Simulation summary

La$_3$Pt$_2$B$_2$N$_3$ (space group I4/mmm) by DFT (r2SCAN) -> unscreened Drude ħω_p 3.68 eV, smallest principal Drude plasma energy ħω_p 2.79 eV, lowest plasmon energy 11.72 eV, opaque-surface solar absorptance α$_{sol}$ 60 %, luminous transmittance of a 10 nm thick film 57 %, bandwidth of hyperbolic dispersion 0.00 eV
CuZn$_3$Ga (space group Cmcm) by DFT (r2SCAN) -> unscreened Drude ħω_p 7.27 eV, smallest principal Drude plasma energy ħω_p 6.05 eV, lowest plasmon energy 13.05 eV, plasmonic figure of merit −ε′/ε″ at 633 nm 0.37, opaque-surface solar absorptance α$_{sol}$ 26 %, luminous transmittance of a 10 nm thick film 10 %
Mg8RuAu2 (space group Immm) by DFT (r2SCAN) -> unscreened Drude ħω_p 4.39 eV, smallest principal Drude plasma energy ħω_p 2.82 eV, lowest plasmon energy 11.41 eV, plasmonic figure of merit −ε′/ε″ at 633 nm 0.26, opaque-surface solar absorptance α$_{sol}$ 35 %, luminous transmittance of a 10 nm thick film 21 %
CaIr$_3$Sn$_7$ (space group R$\bar{3}$c) by DFT (r2SCAN) -> unscreened Drude ħω_p 2.71 eV, smallest principal Drude plasma energy ħω_p 1.84 eV, lowest plasmon energy 15.39 eV, opaque-surface solar absorptance α$_{sol}$ 48 %, luminous transmittance of a 10 nm thick film 20 %, bandwidth of hyperbolic dispersion 0.00 eV
TaRuIrGa (space group I-4m2) by DFT (r2SCAN) -> unscreened Drude ħω_p 4.90 eV, smallest principal Drude plasma energy ħω_p 1.98 eV, lowest plasmon energy 22.69 eV, opaque-surface solar absorptance α$_{sol}$ 46 %, luminous transmittance of a 10 nm thick film 19 %, bandwidth of hyperbolic dispersion 1.05 eV
Gd$_4$C$_2$Br$_3$ (space group Pnma) by DFT (r2SCAN) -> unscreened Drude ħω_p 1.96 eV, smallest principal Drude plasma energy ħω_p 0.04 eV, lowest plasmon energy 16.56 eV, opaque-surface solar absorptance α$_{sol}$ 74 %, luminous transmittance of a 10 nm thick film 64 %, bandwidth of hyperbolic dispersion 0.61 eV
Sr$_2$Pt$_4$Al$_3$Sn (space group P$\bar{4}$m2) by DFT (r2SCAN) -> unscreened Drude ħω_p 4.72 eV, smallest principal Drude plasma energy ħω_p 3.10 eV, lowest plasmon energy 13.06 eV, plasmonic figure of merit −ε′/ε″ at 633 nm 0.66, opaque-surface solar absorptance α$_{sol}$ 32 %, luminous transmittance of a 10 nm thick film 30 %
ErPd2Sn (space group Fm-3m) by DFT (r2SCAN) -> unscreened Drude ħω_p 4.67 eV, lowest plasmon energy 13.07 eV, plasmonic figure of merit −ε′/ε″ at 633 nm 0.47, opaque-surface solar absorptance α$_{sol}$ 43 %, luminous transmittance of a 10 nm thick film 38 %, mean interband ε″ (800–2500 nm) 28
TiNbNi2Si4 (space group P4mm) by DFT (r2SCAN) -> unscreened Drude ħω_p 2.90 eV, smallest principal Drude plasma energy ħω_p 2.41 eV, lowest plasmon energy 19.39 eV, opaque-surface solar absorptance α$_{sol}$ 47 %, luminous transmittance of a 10 nm thick film 20 %, bandwidth of hyperbolic dispersion 0.00 eV
LiSn$_2$SbTe$_4$ (space group P2/m) by r2SCAN+rVV10 -> unscreened Drude ħω_p 1.79 eV, smallest principal Drude plasma energy ħω_p 1.12 eV, lowest plasmon energy 15.33 eV, plasmonic figure of merit −ε′/ε″ at 633 nm 0.37, opaque-surface solar absorptance α$_{sol}$ 36 %, luminous transmittance of a 10 nm thick film 20 %
YZn$_2$In (space group Pmma) by DFT (r2SCAN) -> unscreened Drude ħω_p 3.72 eV, smallest principal Drude plasma energy ħω_p 3.37 eV, lowest plasmon energy 12.68 eV, plasmonic figure of merit −ε′/ε″ at 633 nm 0.10, opaque-surface solar absorptance α$_{sol}$ 38 %, luminous transmittance of a 10 nm thick film 17 %
Ba$_2$Au$_7$Al$_{12}$ (space group P$\bar{6}$) by DFT (r2SCAN) -> unscreened Drude ħω_p 3.55 eV, smallest principal Drude plasma energy ħω_p 2.65 eV, lowest plasmon energy 13.12 eV, plasmonic figure of merit −ε′/ε″ at 633 nm 0.31, opaque-surface solar absorptance α$_{sol}$ 34 %, luminous transmittance of a 10 nm thick film 20 %